1. Pb3Se4Tl (space group Pm-3m, cubic): DFT-PBEsol logarithmic average phonon frequency ω_log 5.7 meV, λL (clean limit) 139 nm, coherence length ξ of the defect-free superconductor 28 nm, superconducting gap variation over the Fermi surface 111 %, twice the first moment of the Eliashberg function α²F(ω) 69 meV²
2. La2IrIn8 (space group P4/mmm): DFT-PBEsol logarithmic average phonon frequency ω_log 10.3 meV, twice the first moment of the Eliashberg function α²F(ω) 48 meV²
3. AgPb4Pd (space group I422, tetragonal): DFT-PBEsol logarithmic average phonon frequency ω_log 6.3 meV, λL (clean limit) 44 nm, coherence length ξ of the defect-free superconductor 493 nm, superconducting gap variation over the Fermi surface 28 %, twice the first moment of the Eliashberg function α²F(ω) 37 meV²
4. Hf2Nb3H (space group I-4m2): DFT-PBEsol logarithmic average phonon frequency ω_log 13.0 meV, λL (clean limit) 52 nm, coherence length ξ of the defect-free superconductor 32 nm, superconducting gap variation over the Fermi surface 41 %, twice the first moment of the Eliashberg function α²F(ω) 419 meV²
5. LuHfW3Re (space group R3m): DFT-PBEsol logarithmic average phonon frequency ω_log 15.7 meV, twice the first moment of the Eliashberg function α²F(ω) 66 meV²
6. RaAuH2 (space group P4/mbm): DFT-PBEsol logarithmic average phonon frequency ω_log 11.3 meV, λL (clean limit) 58 nm, coherence length ξ of the defect-free superconductor 182 nm, superconducting gap variation over the Fermi surface 54 %, twice the first moment of the Eliashberg function α²F(ω) 2574 meV²
7. Al2NbZn (space group P4/mmm, tetragonal): DFT (r2SCAN) logarithmic average phonon frequency ω_log 21.8 meV, r2SCAN London penetration depth λL in the clean limit 41 nm, intrinsic coherence length ξ0 from r²SCAN 1331 nm, r2SCAN product λ⟨ω²⟩ of EPC constant and mean square phonon frequency 259 meV²
8. calcium metal (Ca) (space group P63/mmc, hexagonal): DFT-PBEsol logarithmic average phonon frequency ω_log 11.5 meV, twice the first moment of the Eliashberg function α²F(ω) 33 meV²
9. PdAlO2 (space group R-3m): DFT-PBEsol logarithmic average phonon frequency ω_log 25.5 meV, twice the first moment of the Eliashberg function α²F(ω) 102 meV²
10. Al2Si2SrY (space group P63/mmc, hexagonal): DFT-PBEsol logarithmic average phonon frequency ω_log 18.3 meV, twice the first moment of the Eliashberg function α²F(ω) 178 meV²
11. CaHg2 (space group P6/mmm, hexagonal): DFT-PBEsol logarithmic average phonon frequency ω_log 5.4 meV, λL (clean limit) 47 nm, coherence length ξ of the defect-free superconductor 1887 nm, twice the first moment of the Eliashberg function α²F(ω) 41 meV²
12. ordered IrTe1.75Se0.25 (space group P3m1, trigonal): DFT-PBEsol logarithmic average phonon frequency ω_log 9.3 meV, λL (clean limit) 65 nm, coherence length ξ of the defect-free superconductor 79 nm, superconducting gap variation over the Fermi surface 35 %, twice the first moment of the Eliashberg function α²F(ω) 131 meV²
13. Au2InPb3 (space group P-4m2, tetragonal): DFT-PBEsol logarithmic average phonon frequency ω_log 5.4 meV, λL (clean limit) 41 nm, coherence length ξ of the defect-free superconductor 470 nm, superconducting gap variation over the Fermi surface 10 %, twice the first moment of the Eliashberg function α²F(ω) 36 meV²
14. Th2CH3 (space group P-3m1, trigonal): DFT-PBEsol logarithmic average phonon frequency ω_log 27.5 meV, λL (clean limit) 57 nm, coherence length ξ of the defect-free superconductor 103 nm, superconducting gap variation over the Fermi surface 34 %, twice the first moment of the Eliashberg function α²F(ω) 1203 meV²
15. BSc3Tl (space group Pm-3m, cubic): DFT-PBEsol logarithmic average phonon frequency ω_log 18.9 meV, λL (clean limit) 97 nm, coherence length ξ of the defect-free superconductor 32 nm, superconducting gap variation over the Fermi surface 44 %, twice the first moment of the Eliashberg function α²F(ω) 628 meV²
16. LiMg2Zr (space group P4/mmm): DFT-PBEsol logarithmic average phonon frequency ω_log 11.8 meV, λL (clean limit) 55 nm, coherence length ξ of the defect-free superconductor 151 nm, superconducting gap variation over the Fermi surface 89 %, twice the first moment of the Eliashberg function α²F(ω) 161 meV²
17. AgTh2 (space group I4/mcm, tetragonal): DFT-PBEsol logarithmic average phonon frequency ω_log 7.8 meV, λL (clean limit) 63 nm, coherence length ξ of the defect-free superconductor 86 nm, superconducting gap variation over the Fermi surface 24 %, twice the first moment of the Eliashberg function α²F(ω) 60 meV²
18. SrPt3Be2 (space group P6/mmm): DFT-PBEsol logarithmic average phonon frequency ω_log 15.9 meV, twice the first moment of the Eliashberg function α²F(ω) 218 meV²
19. Laves phase Ir3Mg2Si: DFT-PBEsol logarithmic average phonon frequency ω_log 8.8 meV, λL (clean limit) 76 nm, coherence length ξ of the defect-free superconductor 22 nm, superconducting gap variation over the Fermi surface 67 %, twice the first moment of the Eliashberg function α²F(ω) 203 meV²
20. AuPbTl (space group F-43m, cubic): DFT-PBEsol logarithmic average phonon frequency ω_log 5.3 meV, λL (clean limit) 35 nm, coherence length ξ of the defect-free superconductor 593 nm, superconducting gap variation over the Fermi surface 9 %, twice the first moment of the Eliashberg function α²F(ω) 32 meV²
21. BaCd2 (space group Imma): DFT-PBEsol logarithmic average phonon frequency ω_log 6.0 meV, λL (clean limit) 82 nm, coherence length ξ of the defect-free superconductor 4062 nm, twice the first moment of the Eliashberg function α²F(ω) 24 meV², depairing current density Jd of the defect-free crystal 0 MA/cm²
22. As3Li2Mg3 (space group I-4m2, tetragonal): DFT-PBEsol logarithmic average phonon frequency ω_log 6.7 meV, λL (clean limit) 99 nm, coherence length ξ of the defect-free superconductor 434 nm, twice the first moment of the Eliashberg function α²F(ω) 166 meV²
23. Ge5La (space group Immm, orthorhombic): DFT-PBEsol logarithmic average phonon frequency ω_log 12.3 meV, λL (clean limit) 42 nm, coherence length ξ of the defect-free superconductor 103 nm, superconducting gap variation over the Fermi surface 30 %, twice the first moment of the Eliashberg function α²F(ω) 174 meV²
24. BaP4Pd2 (space group I4/mmm, tetragonal): DFT-PBEsol logarithmic average phonon frequency ω_log 15.9 meV, twice the first moment of the Eliashberg function α²F(ω) 235 meV²